Calculated properties

formula, space group, case, method, remark, result
beta-silicon nitride, -, "C on the Si site complexed with Mg on the Si site, q = -2", r²SCAN, -, Bader charge on a single N atom at 0.9 Å from the defect centre -1.82 e; Bader charge on a single N atom at 2.1 Å from the defect centre -1.86 e; Bader charge on a single N atom at 2.4 Å from the defect centre -2.28 e; Bader charge on a single Si atom at 2.5 Å from the defect centre 3.08 e; Bader charge on a single Si atom at 2.6 Å from the defect centre 3.07 e; Bader charge on a single N atom at 2.6 Å from the defect centre -2.20 e
bare Ir(111), -, "N atom (bonded to 2 C and Si, and to Ir of the surface) of intact adsorbed SiMe3(NMe2), coverage 0.98 per nm²", r2SCAN on r2SCAN+rVV10 geometries, -, ground-state Bader charge of N -1.36 e; Bader charge of N with the core hole (hole charge included) -1.27 e; core-hole-induced increase in the adsorbate's Bader electron count (overestimates CT) 0.47
pristine copper (111) substrate, -, "N atom (in C3H11AlN; bonded to 3 C and Al) of reacted AlH3(NMe3) (split into C3H11AlN (on Cu) and H (on Cu)), θ = 1.14 nm⁻²", r2SCAN on r2SCAN+rVV10 geometries, other products may be lower; the hole is probably overscreened in this small cell, Bader charge of N with the core hole (hole charge included) -1.20 e; core-hole-induced increase in the adsorbate's Bader electron count (overestimates CT) 0.60
1 ML H(fcc)/Ru(0001), -, "N atom (bonded to 3 C; one of 2 alike) of intact adsorbed 1,3-dimethylimidazol-2-ylidene, θ = 0.99 nm⁻²", r2SCAN on r2SCAN+rVV10 geometries, "at best metastable, as a reacted form is lower", ground-state Bader charge of N -1.32 e
α-cristobalite SiO₂(101) slab with single (Q3) silanols at a coverage of 4.9 nm⁻², -, "N atom (in C8H20MoN3; bonded to 2 H and Mo; accepting an H bond from O) of the adsorbed product of the step O-Mo(NtBu)2(NMe2)* + NH3 → O-Mo(NtBu)2(NH2)* + HNMe2 (earlier: Mo(NtBu)2(NMe2)2 binds at O-H and loses NMe2 as HNMe2), θ = 0.61 nm⁻²", r2SCAN on r2SCAN+rVV10 geometries, the product may have lower forms, ground-state Bader charge of N -1.34 e; Bader charge of N with the core hole (hole charge included) -1.25 e; core-hole-induced increase in the adsorbate's Bader electron count (overestimates CT) 0.17
h-boron nitride, -, "C on the B site, expt. lattice, Q = +1", r²SCAN, -, N Bader charge averaged over 3 atoms located 1.4 Å from the center of the defect -1.81 e; B Bader charge averaged over 6 atoms located 2.5 Å from the center of the defect 2.22 e; N Bader charge averaged over 3 atoms located 2.9 Å from the center of the defect -2.21 e; N Bader charge averaged over 2 atoms located 3.3 Å from the center of the defect -2.22 e; Bader charge on a single B atom at 3.6 Å from the defect centre 2.22 e
HfZrO4, Pc, "C on O's site next to N on O's site, polar orthorhombic phase, Hf and Zr in alternate (001) planes, charge -1, on the O site with 2 Hf at 2.12 to 2.24 Å and 2 Zr at 2.15 to 2.26 Å and the O site with 2 Zr at 2.04 to 2.16 Å and 1 Hf at 2.13 Å, atom: N with 1 C at 1.52 Å, 2 Hf at 2.07 to 2.88 Å and 2 Zr at 2.18 Å, part of the defect", r²SCAN, -, ground-state Bader charge of N -1.46 e
TiN(001)/a-HfO₂/TiN(001) stack, -, N atom (bonded to 5 Ti at 2.11 to 2.23 Å and 1 Hf at 2.13 Å; in the electrode's outer plane) in a stack, r²SCAN, "one small model of the interface; the stack has a lower, rebuilt form", ground-state Bader charge of N -1.87 e
sinoite (disilicon dinitride oxide), -, "Al on the Si site, q = -1", r²SCAN, -, Bader charge on a single N atom at 3.5 Å from the defect centre -2.31 e
clean Si(100)-p(2×2) surface with asymmetric dimers, -, "N atom (bonded to N, and to Si of the surface) of intact adsorbed N2O, θ = 0.85 nm⁻²", r2SCAN on r2SCAN+rVV10 geometries, "at best metastable, as a reacted form is lower; less sure, as electrons probably drifted into a level that the hole pulls down", Bader charge of N with the core hole (hole charge included) -0.84 e; core-hole-induced increase in the adsorbate's Bader electron count (overestimates CT) 0.47
"Mo(110), with half a layer of O in threefold hollows (2×1)", -, "N atom (bonded to 2 C and Zr; one of 2 alike) of intact adsorbed Zr(NMe2)4, coverage 0.89 per nm²", r2SCAN on r2SCAN+rVV10 geometries, "partly dissociated, with a bond stretched by over 18%", ground-state Bader charge of N -1.29 e; spread of initial-state N 1s binding-energy shifts over like sites (maximum minus minimum) 0.10 eV
bare GaN(101̄0) surface, -, "surface N atom (bonded to 3 Ga, and to In of the adsorbate; level with the adsorbate-free surface's top heavy atom) beside reacted InMe3 (split into CH3In (on Ga and N), CH3 (on N) and CH3 (on Ga)), θ = 1.01 nm⁻²", r2SCAN on r2SCAN+rVV10 geometries, other products may be lower, ground-state Bader charge of N -1.57 e; Bader charge of N with the core hole (hole charge included) -1.33 e
bare α-Al2O3(0001), -, "N atom (in C6H16NSi; bonded to 2 C and Si, and to Al of the surface) of reacted SiH3(NiPr2) (split into C6H16NSi (on Al and O) and H (on Al)), coverage 0.73 per nm²", r2SCAN on r2SCAN+rVV10 geometries, other products may be lower, ground-state Bader charge of N -1.57 e; Bader charge of N with the core hole (hole charge included) -1.36 e; core-hole-induced increase in the adsorbate's Bader electron count (overestimates CT) 0.16
wurtzite AlN, P63mc, "Ca on Al's site, charge -1, atom: N with 3 Al at 1.82 to 1.83 Å and 1 Ca at 2.19 Å, 2.2 Å from the defect", r²SCAN, -, ground-state Bader charge of N -2.31 e; change in N Bader charge relative to the perfect crystal 0.09 e
TiN(111) with a complete O monolayer at the would-be N positions and 1/3 ML of H bound to O, -, "N atom (in C6H19N2Si, which has no bond to the surface; bonded to H, 2 C and Si; donating an H bond to O) of reacted SiMe2(NMe2)2 (turned into C6H19N2Si (with H from the slab, with no bond to the surface)), θ = 1.08 nm⁻²", r2SCAN on r2SCAN+rVV10 geometries, an idealized termination; other products may be lower, ground-state Bader charge of N -1.45 e
bare RuAl(110) surface, -, "N atom (in C4H12N2Si; bonded to 2 C and Si) of reacted SiH2(NMe2)2 (split into C4H12N2Si (on Al and Ru) and 2 × H (on Ru)), θ = 1.00 nm⁻²", r2SCAN on r2SCAN+rVV10 geometries, other products may be lower, ground-state Bader charge of N -1.53 e; Bader charge of N with the core hole (hole charge included) -1.33 e; core-hole-induced increase in the adsorbate's Bader electron count (overestimates CT) 0.69